monoclinic InGa3AlP5 in Cm, No. 8, (010) slab, 5.9-Å-thick slab; HSE12; calculated minimum direct band gap: 1.629 eV
YNi2In in P63/mmc, (10-10) surface, 7.5 Å film; r²SCAN+rVV10; average DOS within approximately ±0.2 eV of the Fermi level: 0.677 states/eV per atom
Ca5NbO6 in C2/m; PBEsol; formation energy: -2.7 eV atom⁻¹
orthorhombic SnSeTe in Pnma, No. 62, (110) slab, 7.8-Å-thick slab; LDA (remark: doubtful: it includes the strain energy of another functional's geometry); E_surf: 0.4 J/m^2